Calculated properties

Crystal  Space group  Functional  Remark  Largest atomic moment [μB]  Magnetisation [T]  Size of the spin polarisation at Fermi level [%]
hexagonal La₁₆ScSi₁₈ThZn₁₈  #174  r2SCAN  the magnetic order is undecided  0.09  0.02  8
tetragonal BaGeIrSc₂  #129  r2SCAN  the magnetic order is undecided  0.11  0.05  5